Computed values

## Al→Ir substitution (Al in place of Ir) at the Σ3 (111)[1-10] symmetric tilt GB in CsCl-structure IrAl, substituting on the most compressed Ir site, one antisite atom per 0.62 nm²
r²SCAN results
remark: not checked against measurements
solute segregation energy, referenced to a substitutional site in bulk IrAl (negative values favour segregation): -0.95 eV